Calculated properties

| Formula | Symmetry | Case | Method | Result |
|---|---|---|---|---|
| Cs2Li2TiSe4 | C222 | - | r2SCAN | E_onset (α = 10 μm⁻¹) 2.807 eV; reflectivity at 589 nm 17.00 %; n(589 nm) 2.403; absorption index k at 589 nm 0.000; n(193 nm) 1.978; absorption index k at 193 nm 0.993 |
| Ca4N2BrI | R-3m | (11-20) surface, 9.3 Å film | r2SCAN | ionization potential 3.41 eV |
| Sc5In3C4S4 | Cm, No. 8 | - | PBEsol | cell volume per atom 15.5 Å^3/atom |
| ordered Mg0.25Hg0.25Zn0.5S | I-42m, No. 121 | Hg-site Cu, 1 in 4 | HSE06 | substitution energy 0.96 eV |